Simulation summary

Compound, Space group, Case, Functional, Remark, Enthalpy of formation [eV atom⁻¹], experiment
Cs5SrCaP3, I-4m2, -, revPBE+D3(BJ), doubtful: it includes the strain energy of another functional's geometry, -0.37, -
CoMnB, Fmmm, -, PBE, -, -0.31, -
AsNbO4, Pnna, -, MACE-MPA-0+D3(BJ) (machine-learned potential), -, -2.12, -
Sc3Ga2Al3N8, P3m1, -, PBE, -, -1.19, -
NbSiC2, P3m1, -, PBEsol, -, 0.02, -
TiKOS, Pmm2, -, PBE, -, -1.66, -
Bi2Ag3AsSe6, P-3m1, -, r²SCAN, -, -0.23, -
ordered Mg0.5Cd0.5Se, P3m1, "P3m1 ordered phase, 25% dissimilar pairs", PBEsol, doubtful: it includes the strain energy of another functional's geometry, -0.86, -
TaScN2F2, P-4m2, -, rev-vdW-DF2, doubtful: it includes the strain energy of another functional's geometry, -2.37, -
Ti2TaN3, Cm, -, PBEsol, -, -1.52, -
ZnCaF2I2, R-3m, -, PET-MAD-S 1.6+D3(BJ) (machine-learned potential), -, -1.87, -
PbSnGe2, P3m1, -, PBE, -, 0.14, -
NbCuO2S, Cc, -, PBEsol, -, -1.54, -
HgCdPCl, P3m1, -, AM05, -, -0.20, -
ordered Mg0.5Cd0.25Zn0.25S, P4/mmm, -, SevenNet-l3i5 (machine-learned potential), -, -0.93, -
Hg2AsCl, R3m, -, SCAN, doubtful: it includes the strain energy of another functional's geometry, -0.20, -
HfN, P63/mmc, initially P63/mmc, PBE, -, -1.70, "HfN (NaCl type, Fm-3m): formation enthalpy -369.4 kJ/mol"
InNaH4, R-3m, -, PBEsol, -, 0.20, -
LiSnS3, P4mm, -, PBEsol, -, -0.31, -
layered perovskite RuSr2O4, I4/mmm, -, PBEsol, -, -2.22, -
WTaSi4, Cmmm, -, PET-OMAD-S (machine-learned potential), -, -0.46, -
Pd2Ir2GeSi, P-6m2, -, r²SCAN, -, -0.15, -
mawbyite (H2PbFe2As2O10), -, in the ferromagnetic phase, PBE, -, -1.17, -
CdMn5Te, P4/mmm, -, LDA, doubtful: it includes the strain energy of another functional's geometry, 0.55, -
Sn2CO6, C222, -, PBE, -, -1.06, -
CdSnO2, P4/nmm, -, RPBE, doubtful: it includes the strain energy of another functional's geometry, -0.87, -
GeC3, P-4m2, -, PET-OMAD-S (machine-learned potential), -, 0.80, -
ZnNaHBr2, Pmmm, -, SevenNet-0 (machine-learned potential), -, -0.79, -
Sn2Hg3Pt3, Pm, -, PET-OMat-S (machine-learned potential), -, -0.13, -
Ni3CoSi8, Cmmm, -, LAK, doubtful: it includes the strain energy of another functional's geometry, -0.22, -
NbSi7C8, Cm, -, SevenNet-0 (machine-learned potential), -, -0.20, -
ordered Cs0.5K0.25Li0.25Cl, P4mm, -, PBEsol, -, -1.94, -